DFT results

## CsPuO4 (P21/c), temperature: 300, mass of: Cs, mass: 204.0
Boltzmann equation in PET-OMat, on a structure that the potential relaxed and DFT didn't, with Cs's mass set to 204 results
phonon ⟨Γ/ω⟩ at 300 K (MLIP, BTE, modified mass for one element): 4.03 %
wave-like tunneling fraction of κ_L at 300 K from the Boltzmann transport equation with a machine learning potential and one element's atomic mass altered: 24.26 %
relative contribution of four-phonon processes to the scattering of heat-carrying modes at 300 K, from the Boltzmann transport equation with a machine-learned potential and one element's atomic mass modified: 18.5 %
phonon MFP at 50% κ_L accumulation at 300 K from the MLIP-based BTE with the atomic mass of one element modified: 1.8 nm

## Hg2Ni3TeO8 (P4332), temperature: 300, mass of: Hg, mass: 112.4
Boltzmann equation in PET-OMat, on a structure that the potential relaxed and DFT didn't, with Hg's mass set to 112.4 results
phonon ⟨Γ/ω⟩ at 300 K (MLIP, BTE, modified mass for one element): 3.95 %
wave-like tunneling fraction of κ_L at 300 K from the Boltzmann transport equation with a machine learning potential and one element's atomic mass altered: 36.77 %
relative contribution of four-phonon processes to the scattering of heat-carrying modes at 300 K, from the Boltzmann transport equation with a machine-learned potential and one element's atomic mass modified: 12.5 %
phonon MFP at 50% κ_L accumulation at 300 K from the MLIP-based BTE with the atomic mass of one element modified: 14.3 nm

## Ru₂TaIn (Fm3̄m, #225), temperature: 300, mass of: Ta, mass: 92.9
Boltzmann equation in PET-MAD, on a structure that the potential relaxed and DFT didn't, with Ta's mass set to 92.9 results
phonon ⟨Γ/ω⟩ at 300 K (MLIP, BTE, modified mass for one element): 0.32 %
wave-like tunneling fraction of κ_L at 300 K from the Boltzmann transport equation with a machine learning potential and one element's atomic mass altered: 0.61 %
relative contribution of four-phonon processes to the scattering of heat-carrying modes at 300 K, from the Boltzmann transport equation with a machine-learned potential and one element's atomic mass modified: 9.9 %
phonon MFP at 50% κ_L accumulation at 300 K from the MLIP-based BTE with the atomic mass of one element modified: 35.4 nm

## zinc arsenide (Zn₃As₂) (I4₁/acd, #142), temperature: 300, mass of: Zn, mass: 24.3
Boltzmann equation in PET-MAD, on a structure that the potential relaxed and DFT didn't, with Zn's mass set to 24.3 results
phonon ⟨Γ/ω⟩ at 300 K (MLIP, BTE, modified mass for one element): 19.01 %

## LiAuIn₂Te₄ (I4̄, #82), temperature: 300, mass of: Au, mass: 107.9
Boltzmann equation in PET-MAD, on a structure that the potential relaxed and DFT didn't, with Au's mass set to 107.9 results
phonon ⟨Γ/ω⟩ at 300 K (MLIP, BTE, modified mass for one element): 28.12 %

## HfAl₄C₄ (P3̄m1, #164), temperature: 300, mass of: Hf, mass: 27.0
Boltzmann equation in PET-MAD, on a structure that the potential relaxed and DFT didn't, with Hf's mass set to 27 results
phonon ⟨Γ/ω⟩ at 300 K (MLIP, BTE, modified mass for one element): 0.73 %
wave-like tunneling fraction of κ_L at 300 K from the Boltzmann transport equation with a machine learning potential and one element's atomic mass altered: 0.82 %
relative contribution of four-phonon processes to the scattering of heat-carrying modes at 300 K, from the Boltzmann transport equation with a machine-learned potential and one element's atomic mass modified: 2.6 %
phonon MFP at 50% κ_L accumulation at 300 K from the MLIP-based BTE with the atomic mass of one element modified: 77.5 nm